{"formula": "cyclo[C(CHCH3)CHCHCHCHCH] adsorbed on Mo(321)", "xc": "rev-vdW-DF2", "shortest bond from adsorbate C to surface Mo [Å]": 2.18, "longest C-C bond length within the adsorbate [Å]": 1.52}
{"formula": "gas-phase dissociative electron attachment e⁻ + GeCl2(OtBu) → GeCl(OtBu)⁻ + Cl", "xc": "ωB97M-V//ωB97X-D3(BJ)", "remark": "not checked against measurements", "thermochemical threshold energy at 0 K [eV]": 1.05}
{"formula": "gaseous InCl2(OtBu)", "case": "name: (tert-butoxo)dichloroindium", "xc": "PBE0-D3(BJ)//ωB97X-D3(BJ)", "remark": "not checked against measurements", "vertical ionization energy [eV]": 9.82, "vertical electron affinity [eV]": 0.80, "adiabatic electron affinity [eV]": 2.07, "anion vertical detachment energy [eV]": 3.23}
{"formula": "interstitial H in amorphous In-Ga-Zn oxide (In:Ga:Zn = 2:1:1)", "case": "mean over samples, Fermi level at the conduction band minimum, against ½H2", "xc": "r²SCAN", "remark": "a learned potential made the glass; not checked against measurements", "formation energy at the most stable site (charge +1) [eV]": -1.39, "formation energy at the most stable site (charge -1, counting only the hydride at -1) [eV]": 0.91}
{"formula": "non-crystalline Hf2Si2O5N2", "case": "reaction Si-O + H2O → Si-OH + H-O of one molecule with one Si-O bond, one site selected for a low-lying transition state and product, d(Si–O) = 1.62 Å, ∠Si–O–Si = 132°, attacked Si with 3 O and 1 N neighbors, leaving O with 2 Si", "xc": "r²SCAN on r²SCAN+rVV10 geometries", "remark": "barely checked against measurements; a learned potential made the glass; other bonds change too; probably about 0.2 eV too low, to judge by coupled cluster on molecules; the search is unsure in glasses with a metal; includes the molecule's move from another atom, where it may react more easily", "activation barrier (from the molecule's lowest state beside the bond) [eV]": 1.72}
{"formula": "initially clean α-Al2O3(0001) surface after adsorption of 10.2 HBr molecules per nm²", "case": "1.37 nm² slab cell", "xc": "r²SCAN+rVV10", "remark": "a rebuilt layer, which a real surface needn't reach; from a provisional projection", "mean ICOHP of the intact back bonds to O before the modification (surface Al bonded to 1 Br of the added atoms) [eV]": -5.02, "mean ICOHP of the intact back bonds to O after the modification (surface Al bonded to 1 Br of the added atoms) [eV]": -4.87}
{"formula": "B2 LiTl", "case": "r2SCAN-optimized geometry", "xc": "GGA-PBEsol", "product ρλ of resistivity and mean free path (constant mean free path) [×10⁻¹⁶ Ω m²]": 8.58}
{"formula": "amorphous In-Ga-Zn-O (In:Ga:Zn = 1:3:2)", "case": "Ga atom (bonded to 5 O; 3.83 Å from the defect) at interstitial H (charge -1; as H on metal; nearest metals Zn at 1.7 Å, Zn at 1.7 Å, Zn at 2.4 Å, Zn at 3.1 Å and In at 3.1 Å)", "xc": "HSE06 on r²SCAN geometries", "remark": "such values missed their lab check; a learned potential made the glass; usually not the lowest form at this charge", "quadrupole coupling C_Q of ⁷¹Ga [MHz]": -24.3}
{"formula": "Al-for-Ni substitution at the CSL interface of NiAl(110) and 3C-SiC(111) (Si-terminated)", "case": "antisite at an Ni site, 0.4 Å from the interface plane, 1.16 nm² of interface per antisite, matching 10:14 surface unit cells, rotated 10.9°, SiC at 1.4% and -0.6% strain", "xc": "r²SCAN", "remark": "not checked against measurements; an idealized interface, with no sites tried inside the SiC", "segregation energy from a substitutional site in bulk NiAl (negative if bound) [eV]": -0.51}
{"formula": "monoclinic P21/c Hf0.5Zr0.5O2 co-doped with In (3.12%) and Ta (3.12%) on the cation sublattice", "case": "fully relaxed Hf15Zr15InTaO64 supercell, one special quasi-random structure", "xc": "r²SCAN+rVV10", "effective coordination number of Ta": 6.6, "mean bond length of Ta [Å]": 2.044, "effective coordination number of O": 3.4, "mean bond length of O [Å]": 2.132}
{"formula": "reduced-density amorphous InGaZnO4 (ρ = 4.75 g cm⁻³)", "case": "Zn atom (with a share of the trapped electrons; neighbours O at 1.85 and 2.05 Å; nearest metal In at 2.53 Å; 2.18 Å from the defect) at an O vacancy (charge 0; the missing O was bonded to 1 In and 2 Zn; nearest metals In at 2.0 Å, Zn at 2.2 Å, Zn at 2.6 Å, Ga at 3.1 Å and Ga at 3.3 Å)", "xc": "r²SCAN", "remark": "a learned potential made the glass; includes a lasting rearrangement of the glass", "gain of s electrons in the atom's sphere (relative to the same atom without the defect)": 0.08}
{"formula": "Re2Al", "sg": "I4/mmm", "case": "Al vacancy", "xc": "RPBE + dilute-defect thermodynamics", "remark": "the same calculation in r2SCAN missed its lab check on diffusion in compounds", "effective (Arrhenius) formation energy at 300 °C (stoichiometric crystal) [eV]": 2.63, "effective (Arrhenius) formation energy at 300 °C (0.2 at.% excess Al) [eV]": 3.51, "effective (Arrhenius) formation energy at 300 °C (0.2 at.% excess Re) [eV]": 1.74}
{"formula": "benzene adsorbed on bare β-Mo2N(001)", "case": "coverage 0.69 × 10¹⁴ cm⁻², molecular state", "xc": "vdW-DF2", "remark": "the same calculation in r2SCAN+rVV10 missed its lab check; the surface is metastable, as it has a lower form", "adsorption energy (negative if bound) [eV]": -1.13}
{"formula": "Ti2AlC", "sg": "P6_3/mmc", "case": "Co(i) center", "xc": "PBEsol on r²SCAN geometries", "magnetic moment of Co [μB]": 0.0}
{"formula": "Ge on Si's site with added H near the interface of amorphous SiO2 on amorphous InGaZnO4 (model 2)", "case": "2.5 Å into the amorphous SiO2 from interface 1", "xc": "HSE06", "remark": "one site in one model", "net spin moment (charge state +1) [μB]": 0.00}
{"formula": "a vacancy of Se beside a vacancy of Se in the same plane in free-standing monolayer GeSe (puckered)", "xc": "rev-vdW-DF2", "most stable charge with Fermi level in mid gap [e]": 0.00}